DFT results

| Compound | System | Method | Hirshfeld charge of the Bi atom (in the second atomic layer) [e] | Hirshfeld charge of the Bi atom (in the top atomic layer, without that site's H) [e] |
|---|---|---|---|---|
| H-covered Si(001)-2×1, strained by −3.0% in its plane | neutral Bi atom on Si's site, 2.22 nm² cell | r2SCAN+rVV10 | 0.14 | 0.13 |